Computed values

We ran DFT-PBEsol on orthorhombic MgCeLuGe2 (Cmmm, orthorhombic) and found that its lattice constant a is 10.04 Å, its lattice constant b is 10.29 Å and its lattice constant c is 4.212 Å.